Calculated properties

Q: What does optB88-vdW//rev-vdW-DF2 give for CCN* → CN* + C* on Ni/Si-terminated NiSi(111) (remark: not checked against measurements; the surface itself rearranges)?
A: The Δ_rE for separately adsorbed species is 0.61 eV.

Task: estimate the r2SCAN+rVV10 result for Co_4/TiN(111) with 1 ML O in the next-layer N sites and H bonded to 1/3 of the O (lowest-energy structure found, unreacted with the surface) (remark: this method missed its lab check; rests on an intact structure that is metastable against reacting with the surface; an idealized termination; the reference is hcp Co, though this method puts fcc lower).
Answer: excess energy per atom relative to the bulk metal 2.26 eV

Task: estimate the CCSD(T)//ωB97X-D3(BJ) result for the gas-phase addition MoO2Cl2 + HF → MoO(OH)Cl2F (remark: not checked against measurements; its basis overbinds saddles with such heavy atoms, so the barrier is probably too low).
Answer: ΔH‡(298 K) relative to separated reactants on the singlet surface 67.6 kJ mol⁻¹

Task: estimate the r2SCAN+rVV10 with PBEsol's Born charges and ε∞ result for an anatase TiO2/ZrO2 (001) superlattice (5 and 1 cation planes in turn, stress-free, space group C2, the ideal anatase cell's axes a ≤ b, single domain at 0 K and fixed strain) (remark: this method missed its lab check; functionals disagree on whether it's polar; the cell is polar, so this may be a frozen ferroelectric's response).
Answer: k value normal to the layers between fields of ±1 MV/cm 25.2, out-of-plane ΔP at E = 1 MV/cm 2.14 μC/cm² and energy storage density at 1 MV/cm perpendicular to the layers 1.08 J/cm³

Task: estimate the optB88-vdW//rev-vdW-DF2 result for H atom transfer from adsorbed CHNH2 to the Al-terminated Ni2Al3(10-11) surface, leaving CNH2* (remark: not checked against measurements).
Answer: Δ_rE for separately adsorbed species 0.04 eV

Task: estimate the harmonic transition-state theory on r2SCAN+rVV10//rev-vdW-DF2 result for Al(C2H5)2* + ZrBr4* → Al(C2H5)2Br* + ZrBr3* on the Al-terminated D023 ZrAl3(110) surface (remark: the same calculation in rev-vdW-DF2 missed its lab check on barriers; a reactant or product has no intact minimum).
Answer: log10 of the reverse rate coefficient in s⁻¹ per surface site at 300 °C, for unit coverages of the reacting species 11.0

Q: What does harmonic transition-state theory on optB88-vdW//rev-vdW-DF2 give for the reaction Rh(EtCp)(cod)* + O* → Rh(cyclo[C(CHCH3)CHCHCHCH])(cod)* + OH* on Rh(100) (cod: 1,5-cyclooctadiene) (remark: the same calculation in rev-vdW-DF2 missed its lab check on barriers; an adsorbed state has a lower form, perhaps behind a barrier)?
A: The log10 of the forward reaction rate per site in s⁻¹ at unit coverages and 200 °C is 4.1, the log10 of the forward reaction rate per site in s⁻¹ at unit coverages and 300 °C is 5.5 and the log10 of the forward reaction rate per site in s⁻¹ at unit coverages and 400 °C is 6.4.

Task: estimate the PBEsol result for an ordered alloy with Ga on 1 of 16 W sites in W (Im-3m) (neutral W15Ga cell of symmetry Pm-3m).
Answer: average lattice constant a (per host unit cell) 3.148 Å

Task: estimate the r2SCAN result for an O atom (bonded to 3 In and 1 Zn; 3.24 Å from the defect) at an O vacancy (charge +2; the missing O was bonded to 3 In; nearest metals In at 1.9 Å, In at 2.2 Å, In at 2.5 Å, In at 3.0 Å and In at 3.2 Å) in amorphous In-Zn oxide (In:Zn = 2:1) (remark: not checked against measurements; a learned potential made the glass; without the cell's charged background, about 0.2 eV higher per unit of positive charge; with the core hole its sign may differ).
Answer: ΔE_B(O 1s, initial state) with respect to the pristine-film O average 0.04 eV and initial-state O 1s core-level binding energy shift relative to the same atom in the defect-free structure 0.04 eV

Q: What does r2SCAN give for an extra O atom in amorphous Ni50Zr50 (in one cell, at the highest saddle of the easiest endless path, with nearby atoms Ni 1.92, Zr 2.06, Zr 2.10, Zr 2.17 Å away, without zero-point energy) (remark: not checked against measurements; for H in metallic glasses such barriers are mostly above the measured ones; a learned potential made the glass)?
A: The permeability activation energy E_Φ per atom referenced to ³O2(g) is -3.67 eV.

Task: estimate the HSE06 on r2SCAN geometries result for an O atom (bonded to 2 In and 2 Ga; 2.78 Å from the defect) at an O vacancy (charge +2; the missing O was bonded to 2 Ga and 1 Zn; nearest metals Zn at 2.1 Å, Ga at 2.4 Å, Zn at 2.9 Å, Ga at 2.9 Å and In at 3.1 Å) in am-InGaZnO4 (remark: such values missed their lab check; a learned potential made the glass; the sign means little, as η is near 1).
Answer: ¹⁷O quadrupolar coupling constant C_Q -3.70 MHz

Task: estimate the r2SCAN+rVV10 result for an unsupported (101) nanosheet comprising 8 cationic layers of orthorhombic Pca21-ZrO2 (P ∥ c, 5 H2O(ads) per face, 37 Å² cell) (remark: not checked against measurements; it may have no barrier to the lower form; some molecules are loosely bound and turn easily; sensitive to the arrangement of H; only metastable; the k-mesh can miss a band edge).
Answer: electron affinity (EA) based on the bulk conduction band edge, on the face with positive polarisation charge 0.52 eV

Q: What does transition-state theory with Eckart tunneling on PBE0-D3(BJ)//ωB97X-D3(BJ) give for the vapor-phase ligand metathesis of Al(CH3)2Cl with SiF4 giving Al(CH3)ClF and SiF3CH3 (remark: not checked against measurements)?
A: The log10 rate constant (cm3 molecule-1 s-1, 100 °C, high-P limit) is -20.7, the log10 rate constant (cm3 molecule-1 s-1, 200 °C, high-P limit) is -19.5, the log10 rate constant (cm3 molecule-1 s-1, 300 °C, high-P limit) is -18.7 and the log10 rate constant (cm3 molecule-1 s-1, 400 °C, high-P limit) is -18.0.

Task: estimate the DD-r2SCAN result for the W–H complex (W(Hf)–H(i)) in ZrHfO4 (Pc) (net spin moment: 1 μB for charge -2, 0 μB for charge -3, metastable defect configuration for charge -3) (remark: the host also self-traps holes; such values missed their lab check).
Answer: PL FWHM (0 K, hole capture, initial charge -3) 0.47 eV

Q: What does transition-state theory on r2SCAN+rVV10 give for the reaction Si-O + NH3 → Si-NH2 + H-O of one molecule with one Si-O bond in glassy SiO2 of low density (attack on Si bonded to 4 O, cleaving one typical 1.63 Å bond to O that bridges 2 Si at 136°) (remark: not checked against measurements; the glass is a bond-switching model; may be several orders of magnitude too high; no tunnelling or back reaction)?
A: The log₁₀ k (k in s⁻¹, from the reactant complex, 25 °C) is -15.1 and the log10 of the number of reactions per bond per second at 25 °C when equilibrated with the gas at 1 bar is -24.1.

Q: What does r2SCAN on r2SCAN+rVV10 geometries give for hexagonal 2H-MoS2 (P63/mmc) with Mo sites 4.17% occupied by Tc (7.7×10²⁰ dopants/cm³) (bulk, neutral dopants in a periodic supercell, pristine r2SCAN+rVV10 lattice constants, C2v site symmetry, SOC neglected) (remark: not checked against measurements; another form is close in energy, and other methods may prefer it)?
A: The E_V(doped) − E_V(undoped) with the host cores aligned is -0.030 eV, the valence-band-edge spectral weight after doping is 96 %, the Tc contribution to the valence band maximum is 3.9 % and the valence-band-edge spin splitting ΔE_v (minority − majority) is 0.046 eV.